crystal, space group, case, experimental value, functional, remark, result
monoclinic CrV₃P₄, No. 6, "+2% (001) biaxial strain, out-of-plane dimension fixed", -, hybrid DFT (HSE06), -, computed band gap 0.00 eV
tetragonal Ba₂MgCdAs₄, No. 119, -, -, rVV10, doubtful: it includes the strain energy of another functional's geometry, formation energy -0.73 eV/atom
monoclinic AcLaTl₂Te₃Se, No. 12, "+1% (001) biaxial strain, out-of-plane dimension fixed", -, DFT (PBEsol), -, "hole mass (harmonic mean over directions) 0.279 m_e; energy relative to the unstrained cell 1.536 meV/atom; mean in-plane stress, positive in tension 0.669 GPa"
monoclinic Ti₃Pt₅, No. 10, -, -, hybrid DFT (HSE06), -, computed band gap 0.00 eV
trigonal zinc(II) oxide, No. 156, -2.4% axial strain in the [112̄0] direction, -, rigid-ion Morse (force field), -, "energy relative to the unstrained cell 2.382 meV/atom; uniaxial stress, positive in tension -2.778 GPa"
tetragonal CdHg₃Te₄, No. 121, -, -, vdW-DF3-opt1, -, formation energy -0.14 eV/atom
rhombohedral Ti₃NbCo₄, No. 166, -, -, DFT (PBEsol), -, volume 12.9 Å³/atom
monoclinic arsenic(III) sulfide, No. 11, -, "As2S3 (amorphous): shear modulus = 6 GPa, Young's modulus = 15.9 GPa (298 K), longitudinal speed of sound = 2.6 km/s (298 K), transverse speed of sound = 1.49 km/s (290 K); As2S3 (amorphous, glass): Poisson's ratio = 0.296", SOGGA, -, shear modulus (Hill average) 21.28 GPa; Young's modulus (Hill average) 50.65 GPa; Poisson's ratio (Hill average) 0.190; longitudinal speed of sound in a polycrystal 3.759 km/s; transverse speed of sound in a polycrystal 2.325 km/s
cubic Tl₃PoF, No. 221, -, -, DFT (LDA), -, formation energy -0.86 eV/atom
FeBr3, R-3, -, -, r²SCAN+rVV10+SOC, -, magnetic moment 0.00 μB/atom
orthorhombic HfSn₃O₈, No. 21, -, -, MACE-MPA-0 (machine-learned potential), -, volume 14.1 Å³/atom
hexagonal MgAu₂Ga, No. 194, biaxially strained by +0.5% in the (112̄0) plane, -, r²SCAN+rVV10, -, density of states within about 0.2 eV of the Fermi level 0.206 states/eV per atom
trigonal CsAlAsH, No. 156, -, -, DFT (r2SCAN), doubtful, hole mass (harmonic mean over directions) 0.406 m_e
hexagonal Ti₄InCN₂, No. 187, -, -, MACE-MPA-0 (machine-learned potential), -, lowest optical phonon at the zone centre (negative if imaginary) 79.89 cm⁻¹
trigonal ScInN₂, No. 156, -3.6% axial strain in the [0001] direction, -, WC, -, electron effective mass 0.18 m_e
trigonal Pt₂PdNi₃, No. 156, -, -, DFT (PBEsol), -, lowest optical phonon at the zone centre (negative if imaginary) 49.23 cm⁻¹